DFT results

Calculations on Y-doped wurtzite AlN with Y on 16.7% of cation sites ((0001) layer biaxially strained by 0%, one Al40Y8N48 quasirandom cell, no configurational averaging) with DFT (LDA) (remark: the same calculation in r2SCAN+rVV10 missed its lab check) yield a high-frequency dielectric constant perpendicular to the c axis of 5.07 and a high-frequency relative permittivity ε∞ along c of 5.22.
Calculations on a Si dangling bond (backed by three O) near the interface of nitrided SiO2 on Si0.75Ge0.25(110) strained to Si (6.1 angstroms inside the SiO2 (amorphous) from interface 1) with hybrid DFT (HSE06) (remark: one site in one model; one charge is only metastable; this method missed its lab check) yield a Fermi level position above the Si0.75Ge0.25 VBM where the stable charge state changes between 0 and -1 of 1.84 eV, an energy from the 0/-1 defect transition level up to the Si0.75Ge0.25 CBM of -0.94 eV, a thermodynamic transition level ε(0/-1) relative to the valence band maximum of amorphous SiO2 of 5.68 eV and a trap level (0/-1) below EC of a-SiO2 of 1.79 eV.
Calculations on a freestanding 3.01-nm-thick (111)-oriented thin film of ruthenium monoaluminide (RuAl) (Pm-3m) (35-atomic-layer slab, Al termination on both surfaces, 300 K, current ∥ [10-1], atomic-sphere projection) with DFT (r2SCAN) yield a relative surface-state contribution to the ballistic conductance (states with over 75% weight within 5 Å of the surface) of 4 %.
Calculations on the aqueous half-reaction [Ti(OH)3(H2O)3]⁺ + H⁺ + e⁻ ⇌ [Ti(OH)2(H2O)4]⁺ with LC-ωPBE-D3(BJ)/SMD//B3LYP-D4 with no outer waters (remark: the same calculation in ωB97M-V/SMD missed its lab check; the method's mean absolute error on like measurements is 0.44 V) yield an E°_red (vs. SHE) of 0.03 V.
With ωB97X-D3(BJ), we obtain for the gas-phase oxidative addition Rh(EtCp) + SiH2Cl2 → Rh(SiH2Cl)(EtCp)Cl a ΔS of reaction at 1 bar and 298 K of -187.4 J/(mol K) and a ZPE contribution to the enthalpy of reaction of 6.3 kJ/mol.
Calculations on CH3NH2* → CH2NH2* + H* on the Al-terminated Al3Ta(110) surface with RPBE//rev-vdW-DF2 yield a reaction barrier measured from the adsorbed reactant of 1.75 eV and a transition-state energy referenced to the vapour-phase reactant of 1.14 eV.
Calculations on the reaction TaBr* → Ta* + Br* on Si-terminated TaSi2(10-12) with rev-vdW-DF2 (remark: this method missed its lab check) yield a reaction barrier measured from the adsorbed reactant of 1.41 eV.
Calculations on a ferroelectric Pca2_1 Hf0.5Zr0.5O2(001) film sandwiched between W(110) electrodes under short-circuit conditions (8 cation planes thick, ordered alloy, bcc W strained to fit the film, abrupt single-domain model, polarization counted from cubic fluorite, with 1/2 O removed and 1/2 F added for each outermost cation at its top interface, polarized away from the top interface) with PBEsol on r2SCAN+rVV10 geometries (remark: the same calculation in HSE06 missed its lab check) yield an EC − EF at the interface that the polarisation points away from of 1.14 eV, an electron barrier height for polarization directed toward the interface of 1.60 eV, a φBp at the interface where P points from the electrode into the film of 2.91 eV and a hole barrier height for polarization directed toward the interface of 2.45 eV.
Calculations on GaN (P63mc) (wurtzite structure, in biaxial tension in (11-20), equal strains in the plane, free along its normal) with DFT (r2SCAN) yield a through-thickness strain at 0.8% equibiaxial strain of -0.5 %, a through-thickness strain at 2% equibiaxial strain of -1.1 %, a through-thickness strain at 4% equibiaxial strain of -2.0 %, a through-thickness strain at 6% equibiaxial strain of -2.7 %, a through-thickness strain at 8% equibiaxial strain of -3.2 % and a through-thickness strain at 10% equibiaxial strain of -3.6 %.
Calculations on pentanenitrile adsorbed on methylated amorphous SiO2 with 2.8 Si-CH3/nm² and 1.4 OH/nm² (model of SiOCH) (surface cell area 1.45 nm²) with HSE06-D3(BJ)//r2SCAN+rVV10 (remark: not checked against measurements; one patch of a glass that a learned potential made; the slab may have a lower form) yield a molecular adsorption energy (negative if bound) of -1.00 eV.
With transition-state theory on r2SCAN+rVV10, we obtain for the reaction Mo(MeCp)(CO)2(NO) → Mo(MeCp)(CO)(NO)* + CO (Mo(MeCp)(CO)2(NO) = dicarbonyl(methylcyclopentadienyl)(nitrosyl)molybdenum) at a full inhibitor layer of aniline (bound by aniline + OH* → C6H6N* + H2O; 4.5 per nm²), less one molecule per cell, on amorphous Al2O3 with 7.2 OH per nm² (1.11 nm² cell, gas at 10 Pa) (remark: not checked against measurements; a higher saddle may lie on the way; from a constrained structure, not a true saddle; one patch of a glass that a learned potential made; the constraint may raise the top; the slab has a lower form; the true top may be higher; with estimated vibrations) a log10 of the net rate per site in s⁻¹ at 150 °C, ignoring competing reactions of -37.8, a log10 of the net rate per site in s⁻¹ at 250 °C, ignoring competing reactions of -31.1 and a log10 of the net rate per site in s⁻¹ at 350 °C, ignoring competing reactions of -26.5.
With HISS, we obtain for one N atom replacing one O atom in amorphous In-Zn oxide (In:Zn atomic ratio 2:1) (mean of the values at the individual sites) (remark: a learned potential made the glass; not checked against measurements, and a related check on crystals missed) a (-1/+1) transition level below the conduction band of 0.64 eV and a (-1/+1) transition level above the valence band of 2.14 eV.